formula & space group & case & method & remark & result \\
\hline
transition state 1 in the aqueous-phase Mo–O scission of the MoO$_{3}$ model cluster MoO$_{2}$(OH)-OMoO$_{2}$OH by HF & - & 2 further explicit waters, etchant at 1 mol/L, a path on which the metal first binds the new group; at this point: Mo-F forms and H transfer & ωB97M-V/SMD//B3LYP-D4 & - & Wiberg bond index (WBI) for the Mo-O bond to the departing group 0.78; IAO charge on the central Mo atom 1.93 e; IAO atomic charge on the departing O atom -0.80 e; Wiberg bond order (WBO) of the forming molybdenum–fluorine bond 0.06 \\
bare (10$\bar{1}$0) surface of AlN & - & ordered monolayer of the alcohol C12H26O (R-OH → RO* + H*, R = dodecyl, H* on a surface anion), 4.32 molecules per nm², 2 per cell & optB88-vdW on rev-vdW-DF2 geometries & not checked against measurements & per-molecule reaction energy ΔE$_{r}$ (from the uncoated surface and gaseous reactant, ΔE$_{r}$ < 0 favorable) -4.56 eV \\
rhombohedral barium titanate & - & substitutional vanadium impurity at the titanium site & DD-RSH-CAM & this method missed its lab check on levels & no-phonon line energy for hole trapping by the defect in charge state -1 2.72 eV; relaxation energy for hole capture in charge state -1 1.47 eV; mean phonon energy ħω for hole capture at q = -1 69 meV; lower-bound estimate of the Huang–Rhys parameter S for hole trapping in charge state -1 21.3; ΔE$_{b}$ (classical, nonradiative hole capture, q = -1) 0.26 eV; photoluminescence peak energy for radiative recombination of a valence-band hole with the defect in charge state -1 1.25 eV \\
the reaction CH3CH2I* → C2H5* + I* on Mo(110) precovered with 2.9 (CH3)3CN per nm² & - & 1.75 nm² cell & optB88-vdW//rev-vdW-DF2 & the same calculation in rev-vdW-DF2 missed its lab check on clean surfaces' barriers; any barrier to entering the layer is left out & E$_{TS}$ − E(gas-phase reactant) -0.73 eV \\
tetragonal germanium dioxide & - & silicon–arsenic complex (Si$_{\mathrm{Ge}}$–As$_{\mathrm{Ge}}$), charge 0, spin 1/2, about C2v symmetry, nucleus: Ge with 6 O at 1.86 to 1.91 Å, 3.48 Å from the atom with the most spin, mean of 2 alike & HSE & this charge is never the stable one & nuclear quadrupole coupling constant C$_{Q}$ of ⁷³Ge 18.4 MHz; EFG asymmetry parameter η 0.63; local spin population from Voronoi analysis 0.005 electrons; spin-up minus spin-down s occupation in the atom's PAW sphere 0.005 electrons; p-projected spin magnetization within the atom's PAW sphere 0.001 electrons; d-projected spin magnetization within the atom's PAW sphere 0.001 electrons \\
a-In-Zn-O (cation ratio In:Zn = 1:2) & - & In atom (bonded to 5 O; 3.73 Å from the defect) at an O vacancy (charge +2; the missing O was bonded to 2 In and 2 Zn; nearest metals Zn at 2.1 Å, Zn at 2.3 Å, In at 2.4 Å, In at 2.4 Å and Zn at 2.8 Å) & HSE06 on r²SCAN geometries & such values missed their lab check, which had only other elements; a learned potential made the glass; includes a lasting rearrangement of the glass & ¹¹⁵In quadrupolar coupling constant C_Q -157 MHz \\
glassy LaAlO$_{3}$ & - & reaction Al-O + HF → Al-F + H-O of one molecule with one Al-O bond, at one 1.77 Å bond picked as typical, with the attacked Al bonded to 4 O, and the leaving O to 1 Al and 3 La at angles of 98°, 101° and 139° to the bond, in the product & r²SCAN+rVV10 & a learned potential made the glass; other bonds change too; the molecule falls apart with no barrier; the attacked bond doesn't fully break & attacked-Al Bader charge 2.49 e; Bader charge q(O) of the leaving atom -1.44 e; AIM charge on the fluorine atom from the reactant molecule -0.87 e; net Bader charge on the transferring H 0.60 e \\
H-capped Ge(111) (H:Ge = 1:1 in the top layer) carrying 21.7 adsorbed O per nm² & - & removal of one surface atom as GeO(g), 1.25 nm² cell & r²SCAN+rVV10 & not checked against measurements; a rebuilt layer, which a real surface needn't reach; an upper bound & E$_{rem}$, lowest value among the sites found, any ligands sourced from the surface 4.22 eV \\
SiH$_{3}$Cl adsorbed on the I-precovered (5.6 nm⁻²), Si-terminated (112) surface of tetragonal MoSi$_{2}$ & - & 1.24 nm² cell & rev-vdW-DF2 & the surface itself rearranges & d_Si–H of the adsorbed species 1.49 Å; d_Si–Cl of the adsorbed species 2.07 Å \\
RuH2(PF3)3 adsorbed on Al/Ru-terminated RuAl(110) & - & - & RPBE//rev-vdW-DF2 & the same calculation in rev-vdW-DF2 missed its lab check; some starts fell apart, so it may be short-lived & formation energy (reference phases: Ru(s), HF(g), PH$_{3}$(g), H$_{2}$(g)) -5.36 eV \\
gaseous CoFCl(tmeda)⁻ & - & triplet, in loosely held pieces, anion of: chlorofluoro(tetramethylethylenediamine)cobalt & ωB97X-D3(BJ) & - & zero-point energy 6.187 eV \\
zinc-blende AlP & F-43m & Pt on Al's site, with the pure elements as reservoirs & HSE & a hybrid suits this metal reservoir poorly; not checked against measurements & defect formation energy with E$_{F}$ halfway between the VBM and CBM 2.60 eV; defect charge state q (E$_{F}$ at midgap) 0.00 e; formation energy (charge +1, Fermi level at VBM) 1.84 eV; formation energy (charge 0, Fermi level at VBM) 2.60 eV; formation energy (charge -1, Fermi level at VBM) 3.80 eV; formation energy (charge -2, Fermi level at VBM) 5.93 eV \\
a-Ga-Zn-O (cation ratio Ga:Zn = 1:2) & - & Ga atom (bonded to 4 O; 2.89 Å from the defect) at interstitial H (charge -1; as a hydroxyl; nearest metals Zn at 2.2 Å, Zn at 2.4 Å, Zn at 2.4 Å, Zn at 2.4 Å and Zn at 2.7 Å) & r²SCAN & not checked against measurements; a learned potential made the glass; metals trap two of the electrons, and in HSE06 such forms are almost never as stable as charge +1; includes a lasting rearrangement of the glass; without the cell's charged background, about 0.2 eV higher per unit of positive charge; with the core hole its sign may differ & initial-state Ga 1s core-level binding energy shift relative to the Ga average in the defect-free film -0.35 eV; initial-state contribution to the Ga 1s binding energy shift, referenced to the same atom with no defect present -0.01 eV \\
hydrogenated amorphous silicon carbonitride (SiCN:H) with 21% H (modelled as Si46N32C26H28) & - & reaction Si-H + H2 → Si-H + H2 of one molecule with one Si-H bond, at one 1.46 Å bond picked for a low product, with the attacked Si bonded to 1 H, 2 N and 1 C, and the leaving H to 1 Si & r²SCAN on r²SCAN+rVV10 geometries & not checked against measurements; the glass is a bond-switching model; this glass's gap and easiest reactions may be those of defects & ΔE(free molecule + empty glass → pre-reaction complex) -0.05 eV \\
gas-phase oxidative addition RhCp(CO) + SiHCl3 → RhH(SiCl3)Cp(CO) & - & - & ωB97X-D3(BJ) & - & entropy change of the reaction at 298 K and 1 bar -183.9 J/(mol K); ZPE correction to ΔH$_{rxn}$ 7.4 kJ mol⁻¹ \\
hydrogen-terminated silicon (100)-(2×1) with one hydrogen atom at each end of every dimer & - & band of the antisymmetric Mo-N stretch of N bonded to C and Mo (mixed with the C-N stretch of N bonded to C and Mo; rock of CH3 bonded to C; one mode per cell) at the reacting site after the step Si-H* + Mo(NtBu)2(NMe2)2 → Si-Mo(NtBu)2(NMe2)* + HNMe2, 1.2 nm² cell & GGA-PBEsol & not checked against measurements; the product may have lower forms & infrared band strength per cell for out-of-plane polarisation 0.1 km/mol \\